First-principles data

a-HfO2 with a surface OH coverage of 6.7 per nm², reaction O-H* + HfI4 → O-HfI3* + HI at a full inhibitor layer of (dimethylamino)trimethylsilane (bound by SiMe3(NMe2) + H* → SiC3H9* + C2H7N; 2.5 per nm²), surface cell area 1.19 nm², p = 10 Pa / transition-state theory on rev-vdW-DF2//r2SCAN+rVV10 (remark: not checked against measurements; one patch of a glass that a learned potential made; with estimated vibrations) / log10 of the site-normalized net reaction rate in s⁻¹ at 150 °C, with competing channels neglected: -11.0 / log10 of the site-normalized net reaction rate in s⁻¹ at 250 °C, with competing channels neglected: -9.2 / log10 of the site-normalized net reaction rate in s⁻¹ at 350 °C, with competing channels neglected: -8.0
TiN (100), bare, Mo(CO)6 adsorbed on a full inhibitor layer of 3-hexyne (bound by hexyne → C6H9* + ½ H2; 2.8 per nm²), less one molecule per cell,, 1.78 nm² of surface per supercell / transition-state theory on optB88-vdW//r2SCAN+rVV10 (remark: not checked against measurements; with estimated vibrations) / Arrhenius Ea for molecular desorption at 250 °C: 0.84 eV / log10 k_des (k_des in s⁻¹) for desorption of the intact molecule at 150 °C: 8.8 / log10 k_des (k_des in s⁻¹) for desorption of the intact molecule at 250 °C: 10.8 / log10 k_des (k_des in s⁻¹) for desorption of the intact molecule at 350 °C: 12.1
W(110) (clean surface), reaction Y(MeCp)3 → C18H20Y* + H* (by C-H scission; Y(MeCp)3 = tris(methylcyclopentadienyl)yttrium) at a full inhibitor layer of (dimethylamino)trimethylsilane (bound by SiMe3(NMe2) → SiC5H14N* + ½ H2; 2.0 per nm²), 1.48 nm² of surface per supercell / optB88-vdW//r2SCAN+rVV10 (remark: not checked against measurements; the inhibitors move aside, over an unknown barrier) / transition-state energy relative to the separated reactants: 0.41 eV / activation barrier from the adsorbed state: 1.40 eV / TS energy on the inhibited surface relative to that on the uninhibited surface, each at its best site: 3.38 eV / reaction energy before product desorption, relative to the separated reactants: -0.38 eV
dehydrated a-SiO2 (1.4 free OH nm⁻², strained and exposed Si), reaction O-H* + RuCp2 → O-Ru(C5H5)* + CpH (RuCp2 = bis(cyclopentadienyl)ruthenium), surface cell area 1.45 nm², p = 10 Pa / transition-state theory on ωB97M-V//r2SCAN+rVV10 (remark: r2SCAN+rVV10 missed its lab check on sticking probabilities; one patch of a glass that a learned potential made; the slab has a lower form) / log10 of the site-normalized net reaction rate in s⁻¹ at 150 °C, with competing channels neglected: -19.2 / log10 of the site-normalized net reaction rate in s⁻¹ at 250 °C, with competing channels neglected: -14.7 / log10 of the site-normalized net reaction rate in s⁻¹ at 350 °C, with competing channels neglected: -12.0 / log10 of the site-normalized net reaction rate in s⁻¹ at 450 °C, with competing channels neglected: -10.3
Ru(10-10) (clean surface), reaction MoO2Cl2 → MoOCl2* + O* at a full inhibitor layer of aniline (bound by aniline → C6H6N* + ½ H2; 3.3 per nm²), surface cell area 0.92 nm², p = 10 Pa / transition-state theory on optB88-vdW//r2SCAN+rVV10 (remark: not checked against measurements; an unconfirmed saddle; its electronic state is in doubt; r2SCAN+rVV10's magnetism here may be an artefact; the inhibitors move aside, over an unknown barrier; with estimated vibrations) / lg(k_rev/s⁻¹), T = 400 °C: 12.7 / base-10 logarithm of the per-site forward rate in s⁻¹ at 400 °C, assuming no reverse reaction: 4.2
bare Cu(111), reaction HfCp(NMe2)3 → C11H22HfN3* + H* (by C-H scission; HfCp(NMe2)3 = (cyclopentadienyl)tris(dimethylamido)hafnium) at a full inhibitor layer of thiophene (bound by thiophene → C4H3S* + ½ H2; 4.7 per nm²), 1.48 nm² cell / optB88-vdW//r2SCAN+rVV10 (remark: not checked against measurements; a product has no bond to the surface, and might desorb) / reaction energy before product desorption, relative to the separated reactants: 0.46 eV